First-principles data

formula	case	functional	remark	energy of reaction of ½F2 with the oxygen vacancy of charge 0 to give a filled site of charge +1 (Fermi level at the bottom of the conduction band, negative if energetically favourable) [eV]	energy of reaction of ½F2 with the oxygen vacancy of charge +2 to give a filled site of charge +1 (Fermi level at the bottom of the conduction band, negative if energetically favourable) [eV]
F on O's site in amorphous InGaZnO4 (cooled at 3 K/ps)	at an O site originally bonded to Ga at 1.84 Å, Ga at 1.86 Å, In at 2.20 Å	HISS	a learned potential made the glass; not checked against measurements; one site in one model	-4.15	-6.90